Calculated properties

When an O atom (bonded to 3 Ga at 1.82 to 1.93 Å) (the 2nd highest in coupling of 3 such) in amorphous Ga2O3 (melt-quench model no. 5, without defects) is calculated with r²SCAN with semicore states (remark: such values missed their lab check; a learned potential made the glass), the ¹⁷O quadrupole coupling constant (C_Q) is 5.37 MHz.
When an O atom (bonded to 2 In and 2 Zn; 3.50 Å from the defect) at an O vacancy (charge 0; the missing O was bonded to 1 In and 3 Zn; nearest metals Zn at 1.9 Å, In at 2.2 Å, Zn at 2.3 Å, Zn at 2.3 Å and In at 3.3 Å) in a-In-Zn-O (cation ratio In:Zn = 2:1) is calculated with r²SCAN (remark: such values missed their lab check; a learned potential made the glass; includes a lasting rearrangement of the glass), the ¹⁷O quadrupole coupling constant (C_Q) is 2.18 MHz and the electric-field-gradient (EFG) asymmetry η is 0.55.
We ran HSE06 on r²SCAN geometries on an O atom (bonded to 1 In and 2 Ga; 3.72 Å from the defect) at interstitial H (charge +1; as a hydroxyl; nearest metals Ga at 2.4 Å, Ga at 2.4 Å, In at 2.8 Å, In at 2.9 Å and Ga at 3.0 Å) in a-In-Ga-O (cation ratio In:Ga = 1:1) (remark: such values missed their lab check; a learned potential made the glass; includes a lasting rearrangement of the glass) and found that its ¹⁷O quadrupole coupling constant (C_Q) is 5.92 MHz.
When an O atom (bonded to 3 In and 1 Ga; 3.85 Å from the defect) at an O vacancy (charge 0; the missing O was bonded to 1 In and 2 Zn; nearest metals Zn at 1.6 Å, In at 1.6 Å, Zn at 1.9 Å, Ga at 3.4 Å and Ga at 3.6 Å) in a-In–Ga–Zn–O with cation ratio In:Ga:Zn = 1:2:1 is calculated with r²SCAN (remark: such values missed their lab check; a learned potential made the glass), the ¹⁷O quadrupole coupling constant (C_Q) is 2.54 MHz and the electric-field-gradient (EFG) asymmetry η is 0.55.
When an O atom (bonded to 3 Ga; 2.80 Å from the defect) at interstitial H (charge -1; as a hydroxyl; nearest metals Ga at 2.2 Å, Ga at 2.2 Å, Zn at 2.4 Å, Ga at 2.9 Å and Ga at 3.1 Å) in a-Ga-Zn-O (cation ratio Ga:Zn = 2:1) is calculated with HSE06 on r²SCAN geometries (remark: such values missed their lab check; a learned potential made the glass; metals trap two of the electrons), the ¹⁷O quadrupole coupling constant (C_Q) is 4.78 MHz.
When an O atom (bonded to 1 Ga and 3 Zn; 3.21 Å from the defect) at interstitial H (charge -1; as a hydroxyl; nearest metals Zn at 2.5 Å, Zn at 2.6 Å, Zn at 2.7 Å, Zn at 2.8 Å and Zn at 2.9 Å) in amorphous Ga-Zn oxide (Ga:Zn = 1:5) is calculated with r²SCAN (remark: such values missed their lab check; a learned potential made the glass; metals trap two of the electrons, and in HSE06 such forms are almost never as stable as charge +1; includes a lasting rearrangement of the glass), the ¹⁷O quadrupole coupling constant (C_Q) is -2.04 MHz and the electric-field-gradient (EFG) asymmetry η is 0.49.
We ran HSE06 on r²SCAN geometries on an O atom (bonded to 3 In and 1 Zn; 3.64 Å from the defect) at an O vacancy with one H 2.8 Å away (charge -1; as H on metal; the missing O was bonded to 4 In; the metals nearest to the vacant site are In at 1.7 Å, In at 2.0 Å, In at 2.2 Å, In at 2.4 Å and Ga at 3.4 Å) in a-In–Ga–Zn–O with cation ratio In:Ga:Zn = 3:2:1 (remark: such values missed their lab check; a learned potential made the glass; it may ionize in a larger cell; metals trap two of the electrons, and in HSE06 such forms are almost never as stable as charge +1) and found that its ¹⁷O quadrupole coupling constant (C_Q) is 3.52 MHz.
When an O atom (bonded to 3 In at 2.08 to 2.22 Å) in a-In–Ga–Zn–O with cation ratio In:Ga:Zn = 2:1:3 (melt-quench model no. 5, without defects) is calculated with LAK on r²SCAN geometries (remark: such values missed their lab check; a learned potential made the glass), the ¹⁷O quadrupole coupling constant (C_Q) is 3.10 MHz.
When an O atom (bonded to 3 Ga; 2.78 Å from the defect) at interstitial H (charge +1; as a hydroxyl; nearest metals Ga at 2.3 Å, Ga at 2.4 Å, Ga at 2.7 Å, Ga at 3.0 Å and Ga at 3.0 Å) in a-In–Ga–Zn–O with cation ratio In:Ga:Zn = 1:4:1 is calculated with HSE06 on r²SCAN geometries (remark: such values missed their lab check; a learned potential made the glass), the ¹⁷O quadrupole coupling constant (C_Q) is 4.42 MHz.
We ran HSE06 on r²SCAN geometries on an O atom (neighbours In at 2.15 Å (which has 5 O), In at 2.21 Å (5 O), In at 2.22 Å (5 O), In at 2.38 Å (6 O); 2.33 Å from the defect) at an O vacancy (charge 0; the missing O was bonded to 2 In and 1 Ga; nearest metals Ga at 1.6 Å, In at 2.0 Å, In at 2.6 Å, In at 3.1 Å and In at 3.4 Å) in a-In-Ga-O (cation ratio In:Ga = 2:1) (remark: such values missed their lab check; a learned potential made the glass) and found that its ¹⁷O quadrupole coupling constant (C_Q) is 2.40 MHz and its electric-field-gradient (EFG) asymmetry η is 0.76.
When an O atom (bonded to 1 In, 1 Ga and 2 Zn; 3.06 Å from the defect) at an O vacancy (charge 0; the missing O was bonded to 2 In, 1 Ga and 1 Zn; nearest metals Ga at 1.6 Å, In at 1.9 Å, Zn at 2.3 Å, In at 2.7 Å and Ga at 3.0 Å) in a-In–Ga–Zn–O with cation ratio In:Ga:Zn = 1:1:2 is calculated with HSE06 on r²SCAN geometries (remark: such values missed their lab check; a learned potential made the glass; includes a lasting rearrangement of the glass), the ¹⁷O quadrupole coupling constant (C_Q) is 3.23 MHz.
When an O atom (of a hydroxyl; neighbours Zn at 1.93 Å (which has 4 O), Zn at 2.00 Å (5 O); H at 0.962 Å; 0.96 Å from the defect) at interstitial H (charge -1; as a hydroxyl; nearest metals Zn at 2.4 Å, Zn at 2.5 Å, In at 2.9 Å, Zn at 3.0 Å and In at 3.1 Å) in a-In-Zn-O (cation ratio In:Zn = 1:2) is calculated with r²SCAN (remark: such values missed their lab check; a learned potential made the glass; it may ionize in a larger cell; metals trap two of the electrons, and in HSE06 such forms are almost never as stable as charge +1; includes a lasting rearrangement of the glass), the ¹⁷O quadrupole coupling constant (C_Q) is -7.54 MHz and the electric-field-gradient (EFG) asymmetry η is 0.27.
We ran r²SCAN on an O atom (bonded to 3 In; 3.37 Å from the defect) at interstitial H (charge -1; as H on metal; nearest metals Zn at 1.6 Å, In at 1.9 Å, In at 2.3 Å, Zn at 3.0 Å and Zn at 3.5 Å) in a-In–Ga–Zn–O with cation ratio In:Ga:Zn = 3:1:1 (remark: such values missed their lab check; a learned potential made the glass; usually not the lowest form at this charge) and found that its ¹⁷O quadrupole coupling constant (C_Q) is 5.93 MHz and its electric-field-gradient (EFG) asymmetry η is 0.35.
When an O atom (bonded to 1 Ga and 3 Zn; 3.13 Å from the defect) at interstitial H (charge -1; as H on metal; nearest metals Zn at 1.6 Å, Zn at 1.7 Å, Zn at 2.9 Å, Zn at 3.1 Å and Ga at 3.2 Å) in a-Ga-Zn-O (cation ratio Ga:Zn = 1:2) is calculated with HSE06 on r²SCAN geometries (remark: such values missed their lab check; a learned potential made the glass; usually not the lowest form at this charge), the ¹⁷O quadrupole coupling constant (C_Q) is -2.74 MHz.
We ran r²SCAN with semicore states on an O atom (bonded to 1 In and 2 Ga at 1.81 to 2.33 Å) in a-In–Ga–Zn–O with cation ratio In:Ga:Zn = 2:1:2 (melt-quench model no. 5, without defects) (remark: such values missed their lab check; a learned potential made the glass) and found that its ¹⁷O quadrupole coupling constant (C_Q) is 5.33 MHz.
We ran r²SCAN on an O atom (bonded to 1 In and 3 Zn; 2.84 Å from the defect) at an O vacancy (charge +2; the missing O was bonded to 2 In and 2 Zn; nearest metals In at 2.4 Å, In at 2.5 Å, Zn at 2.5 Å, Zn at 2.9 Å and Zn at 2.9 Å) in a-In-Zn-O (cation ratio In:Zn = 1:3) (remark: such values missed their lab check; a learned potential made the glass; the sign means little, as η is near 1) and found that its ¹⁷O quadrupole coupling constant (C_Q) is 3.20 MHz and its electric-field-gradient (EFG) asymmetry η is 0.93.